First-principles data

crystal  space group  case  theory  remark  result
monoclinic HfGe2O6  C2/c, No. 15  O vacancy, 8f site, fractional coordinates 0.13, 0.49, 0.95  HSE  further charges may be stable  transition level above valence band (+2/0) 2.99 eV; transition level below conduction band (+2/0) 2.98 eV; transition level above valence band (0/-2) 5.06 eV; transition level below conduction band (0/-2) 0.90 eV
tetragonal CsRb2CdH5  I4/mcm, No. 140  Li atom occupying a Cd lattice site  HSE  -  transition level above valence band (+1/-1) 1.60 eV; transition level below conduction band (+1/-1) 2.19 eV
tetragonal Ba2Ag3AlSn4  P-4m2, No. 115  (001)-oriented surface, terminated by Ba over Sn  r²SCAN  -  work function 1.8 eV
Co2Mn0.75V0.25Al  Fm-3m, No. 225  random solid solution  r²SCAN  -  formation energy -0.4 eV/atom
ZnSc2O4 spinel  -  Mg atom occupying a Sc lattice site  r2SCAN with HSE06 band edges  further charges may be stable  transition level above valence band (0/-1) 0.76 eV; transition level below conduction band (0/-1) 4.12 eV
tetragonal LaScGe  I4/mmm, No. 139  (101)-oriented surface, terminated by Ge over Sc  r²SCAN  -  work function 4.2 eV
BaSrNi4Ge2  P-6m2  (10-10) surface, ending in half a plane of Ge over BaNi2  r²SCAN  -  work function 3.7 eV
YPtGe  Pnma  (100) surface, ending in half a plane of Y over Ge, Pt, Pt, Ge and 2 Y  r²SCAN  -  surface energy 1.5 J/m2
cubic Ga4Sb3As  P-43m, No. 215  O atom occupying an As lattice site  r2SCAN+rVV10 with HSE06 band edges  -  zero phonon line (electron capture at charge +1) 0.24 eV; relaxation energy (electron capture at charge +1) 0.04 eV; emission peak if radiative (electron capture at charge +1) 0.20 eV; emission width at 300 K (electron capture at charge +1) 0.10 eV
zinc-blende SiGe  F-43m  B on Ge's site next to Sn on Ge's site, an ordered alloy  HSE  B_Ge–Sn_Ge(-1) can rearrange into a lower defect; Sn_Ge(0) can rearrange into a lower defect  binding energy (positive if they attract) (Fermi level at the valence band's top) 0.06 eV; binding energy (positive if they attract) (Fermi level at mid-gap) 0.06 eV; binding energy (positive if they attract) (Fermi level at the conduction band's bottom) 0.06 eV; binding energy (positive if they attract) (between neutral defects) 0.06 eV
ZnVO3  Cmcm  (110) surface, ending in Zn over 3 O, from the bulk band edges  HSE  -  ionization energy 6.3 eV
tetragonal Rh2IrGa3  P4/mmm, No. 123  (100)-oriented surface, terminated by a half-occupied layer of Ga over Rh2Ir  r²SCAN  -  tensile surface stress averaged over directions 2.3 N/m
tetragonal Sc4GeS3  I4/mmm, No. 139  (101)-oriented surface, terminated by ScS over ScS and ScGe  r²SCAN  -  work function 2.6 eV
Ga0.5In0.5Se  P-6m2, No. 187  random solid solution  HSE  -  computed band gap with spin-orbit coupling 1.42 eV; computed gap bowing 0.21 eV
orthorhombic barium thiosilicate  Pnma, No. 62  (010)-oriented surface, terminated by a half-occupied layer of S over Ba2SiS2, from the bulk band edges  r2SCAN+rVV10  -  electron affinity 2.4 eV
Ti3Se4  C2/m  (110) surface, ending in Se over Ti and Se  r²SCAN  -  work function 4.7 eV